Computed values

MnPdNi₆ [P-6m2, No. 187] by optB86b-vdW => density of states within about 0.4 eV of the Fermi energy 1.316 states/eV per atom, near-E_F spin polarization -42.71 %, maximum local spin moment 3.359 μ_B
LaPdGe₂Si, (100) slab, approximately 11 Å thick, indexed in the ordered unit cell, with Y on the outermost La sites by GGA-PBEsol => avg. NN distance r_NN 2.568 Å, vertical height h between the lowest and highest atoms 9.214 Å, distance from a substituted site to the nearest host atom in the film 2.931 Å